Compound & Space group & Functional & Result \\
\hline
CaIn$_2$Se$_4$ & Cccm, #66 & r²SCAN+rVV10 & m$_h$* along b 0.42 mₑ; effective hole mass along the crystallographic c axis 0.80 mₑ; hole effective mass along a 1.3 mₑ \\
K$_2$Cd$_2$TeO$_6$ & C2/m, #12 & r2SCAN meta-GGA & zz component of the K electric-field-gradient tensor in its principal axis system -3.78 ×10²¹ V/m²; η of the EFG at K 0.58; magnitude of e²qQ/h at the K site 5.50 MHz; highest ν$_{NQR}$(K) 2.90 MHz; zz component of the Cd electric-field-gradient tensor in its principal axis system 8.82 ×10²¹ V/m²; η of the EFG at Cd 0.13 \\
Ba$_3$Cd$_2$As$_4$ & C2/m, #12 & r²SCAN+rVV10 & interband contribution to ε$_2$ at 0.5 eV 0.91; interband contribution to ε$_2$ at 0.75 eV 0.77; interband contribution to ε$_2$ at 1 eV 1.4; interband contribution to ε$_2$ at 1.25 eV 1.5; interband contribution to ε$_2$ at 1.5 eV 1.6; interband contribution to ε$_2$ at 2 eV 4.9 \\
YPdAs & P-62m, #189 & r2SCAN meta-GGA & partial DOS of Y 4d states at E$_F$ per eV and Y atom 0.19; partial DOS of Pd 4d states at E$_F$ per eV and Pd atom 0.047; partial DOS of As 4s states at E$_F$ per eV and As atom 0.006; partial DOS of As 4p states at E$_F$ per eV and As atom 0.055 \\
Hf$_8$C$_5$N$_3$ & R-3m, #166 & r2SCAN meta-GGA & bare Drude plasma energy 6.05 eV; unscreened plasma energy (minimum over polarisation directions) 5.97 eV; lowest plasmon energy 22.14 eV; solar-weighted absorptance of an optically thick sample 46 %; T$_{vis}$ of a 10 nm film 63 %; energy width ΔE of the hyperbolic window 0.00 eV \\
Nd$_2$Fe$_{12}$P$_7$ & P-6, #174 & r2SCAN meta-GGA & optical reflectivity R at 450 nm 46 %; optical reflectivity R at 550 nm 50 %; optical reflectivity R at 633 nm 52 %; optical reflectivity R at 650 nm 53 % \\
CaAl$_2$SiN$_4$ & Pmn2$_1$, #31 & r²SCAN shifted to the HSE06 gap & refractive index for 589 nm light polarised parallel to the a-axis 2.10; index of refraction for b-polarized light (589 nm) 2.09; refractive index at 589 nm for light polarized along c 2.07 \\
Hf$_3$Ti$_3$NiSb$_2$ & P-62m, #189 & r2SCAN meta-GGA & average Bader volume per Hf atom 17.6 Å³; average Bader volume per Ti atom 12.7 Å³; average Bader volume per Ni atom 21.1 Å³; average Bader volume per Sb atom 29.5 Å³ \\